Simulation summary

formula  symmetry  case  method  theoretical band gap E_g [eV]
AlNi4 (0 0 1)  #74  17.8 Å film  DFT-HSE06  0.00
NiPt2Fe  #119  -  DFT-HSE06  0.00
Zn2SiF8  #12  -  DFT-r2SCAN  5.41
AlInAsSb (1 0 0)  #31  19.5 Å film  SG4  0.84
TaWO4  Cm  -  HISS  0.00
CuHf2Ge  #11  -  DFT-HSE06  0.00
Cu3Ni8 (1 0 0)  #12  7.5 Å film  DFT-HSE06  0.00
Al3InP3Sb  #8  -  DFT-PBEsol  0.28
MnScGe  #189  -  DFT-HSE06  0.00
Al5NiPt2Ru2 (1 1 0)  #123  8.6 Å film  DFT-HSE06  0.00
CrMo2 (0001)  #164  10.6 Å film  DFT-r2SCAN  0.00
Ta2W3  P4/mmm  (101) surface, 12.5 Å film  DFT-r2SCAN  0.00